ordered NbSe1.5Te0.5 [P-6m2] | MS2 (remark: doubtful: it includes the strain energy of another functional's geometry) | formation energy: -0.78 eV/atom
InAl4N4As [R3m] | DFT (PBEsol) | formation energy: -0.70 eV/atom